compound, system, method, remark, result
free-standing (-101) slab of monoclinic (P21/c) ZrO2 with 8 cation layers, adsorbate density 1 HF/35 Å² on each face, r²SCAN+rVV10, not checked against measurements, average bond distance of surface fluorine coordinated by 1 cation 1.93 Å; average Bader charge of surface F bonded to 1 cation -0.71 e; average bond length of 3-fold coordinated surface O 2.11 Å; avg. Bader charge of surface O (CN = 3) -1.31 e; average bond length of surface OH bridging 2 metal atoms 2.20 Å; average Bader charge of surface OH bonded to 2 cations -0.68 e
clean Ru(0001) surface, "reaction RuCp2 → C10H9Ru* + H* (by C-H scission; RuCp2 = bis(cyclopentadienyl)ruthenium) at a full inhibitor layer of bis(dimethylamino)dimethylsilane (bound by SiMe2(NMe2)2 → SiC6H17N2* + ½ H2; 1.9 per nm²), less one molecule per cell,, supercell area 1.57 nm², p_gas = 10 Pa", transition-state theory on optB88-vdW//r²SCAN+rVV10, "not checked against measurements; from a constrained structure, not a true saddle; the top may be a constrained point on the way into the layer; with estimated vibrations", "Arrhenius activation energy of the reaction from the adsorbed state at 250 °C 0.49 eV; log10 k_fwd (k_fwd in s⁻¹, adsorbed reactant) at 250 °C 7.5; log10 of the backward rate constant (s⁻¹) at 250 °C 3.8; log10 of the reaction probability at 250 °C 0.0"
the gas-phase reaction Sn(NEt2)4 → SnH(NEt2)3 + EtN=CHMe, -, r²SCAN-D4//PBE0-D3(BJ), not checked against measurements, one-step enthalpy of the transition state relative to the reactants at 298 K 185.6 kJ/mol
B-tantalum pentoxide, point defect Li_i, DFT-r2SCAN, -, Bader charge of the Li atom in charge state +1 0.89 e
adsorbed cyclo[CH2CH2CH2CH2CH2] on the Ru/Si-terminated CsCl-type RuSi(110) surface, -, optB88-vdW//rev-vdW-DF2, the same calculation in rev-vdW-DF2 missed its lab check on binding energies, Gibbs free energy change on adsorption (harmonic) at 200 °C and 10 Pa 0.56 eV; Gibbs free energy change on adsorption (harmonic) at 300 °C and 10 Pa 0.80 eV; Gibbs free energy change on adsorption (harmonic) at 400 °C and 10 Pa 1.05 eV
the reaction CH2* → CH* + H* on Si-terminated MnP-type RhSi(011) (axes b < a < c), -, rev-vdW-DF2, -, "C–H distance in the transition state, breaking bond 1.74 Å; magnitude of the imaginary frequency at the transition state in the rigid-slab approximation 769 1/cm; net QTAIM charge on the adsorbate in the transition state -0.93 e; E_ZPE(TS) − E_ZPE(IS) -0.15 eV"
N_O in amorphous Ga-Zn oxide (Ga:Zn = 1:2), "O site, original bond lengths 1.82 Å (Ga), 1.92 Å (Zn), 1.99 Å (Zn)", HSE06 (relaxed in HSE06), "a learned potential made the glass; not checked against measurements, and a related check on crystals missed; one site in one model", correlation energy U including structural relaxation 1.03 eV
"ionizing electron–NiCl2(PH3) collision in the gas phase that yields the NiCl2 cation, a neutral PH3 fragment and 2 free electrons", -, B2GP-PLYP-D3(BJ)//ωB97X-D3(BJ), not checked against measurements; a ground state's spin is unsure, 0 K thermochemical threshold energy 12.29 eV
"initially bare CoSi2(111), ending in a Si-Co-Si trilayer, after adsorbing 0.9 H per nm²", surface unit cell of 1.10 nm², RPBE//r²SCAN+rVV10, -, WF 4.99 eV; ΔΦ relative to the unmodified surface -0.06 eV
clean (001) face of TiSi2 in the C54 structure, "O atom (in OH; bonded to H, and to Si and Ti of the surface; donating an H bond to O) of reacted H2O2 (split into OH (on Ti) and OH (on Si and Ti)), coverage 0.64 × 10¹⁴ cm⁻²", r²SCAN+rVV10, "the thin slab distorts; the surface is metastable, as it has a lower form; other products may be lower", O–H bond length 0.99 Å; O–Si bond length to the surface 1.73 Å; O–Ti bond length to the surface 2.17 Å; H···acceptor distance of the hydrogen bond donated to O 1.78 Å; height above the topmost non-hydrogen atom of the adsorbate-free surface 1.1 Å
5-atom Ag cluster on single-layer hexagonal BN, most favorable lying-down configuration, r²SCAN+rVV10, the program warned about an electronic state, "shortest intracluster Ag–Ag distance 2.65 Å; shortest distance to a surface N atom 3.10 Å; sum of the Bader charges of the cluster atoms 0.06 e; μ_spin(cluster), Hirshfeld 0.8 Bohr magnetons; E_adh, frozen free-cluster reference (positive = bound) 0.96 eV"
clean W(110) surface, "I atom (bonded to 3 W of the surface) of reacted EtI (split into C2H5 (on W) and I (on W)), coverage 0.88 × 10¹⁴ cm⁻²", r²SCAN+rVV10, other products may be lower, shortest I–W_surf bond distance 2.81 Å; d_max(I–W_surf) 2.88 Å; height above the topmost non-hydrogen atom of the adsorbate-free surface 2.3 Å
palladium at the sigma-3 (110) CSL twist boundary of body-centred cubic Mo, solute concentration at the boundary of 1 atom/0.84 nm², DFT-r2SCAN, only its sign was checked against measurements, "Rice-Wang change in cleavage work per impurity atom (negative when embrittling), impurity at its minimum-energy site on either cleaved surface -0.86 eV; segregation-induced change in ideal work of fracture per unit area, solute at its most stable site on either fracture surface -0.16 J m-2"
free-standing (101) slab of polar orthorhombic (Pca21) Hf0.5Zr0.5O2 with 8 cation layers, "P along c, Hf and Zr ordered on alternate planes, F substituted for 1 O per 37 Å² on each face, 2 F per O removed", r²SCAN+rVV10, not checked against measurements; it may have no barrier to the lower form; only metastable, "cation interlayer distance d_1,2, counted from the positive polar face 1.531 Å; cation interlayer distance d_2,3, counted from the positive polar face 1.929 Å; cation interlayer distance d_3,4, counted from the positive polar face 1.794 Å; cation interlayer distance d_4,5, counted from the positive polar face 1.860 Å; cation interlayer distance d_5,6, counted from the positive polar face 1.818 Å; cation interlayer distance d_6,7, counted from the positive polar face 1.923 Å"
antiparallel bilayer of GaSe-type AlTe on InSe in AbbA CbbC stacking, "stacking notation starts at the bottom, capitals mark anions, common in-plane lattice imposed on the layers", rev-vdW-DF2, not checked against measurements; sensitive to the choice of valence shells, energy relative to AbbA BaaB stacking -6.26 meV per unit cell; vertical distance between the nearest atomic planes of adjacent layers 3.175 Å
unpassivated clean GaAs(110) surface, "reaction GaCH3(g) → GaCH3* (adsorption of a growth species), surface cell area 1.35 nm²", r²SCAN+rVV10, not checked against measurements, adsorption energy Ead (more negative means stronger binding) -1.92 eV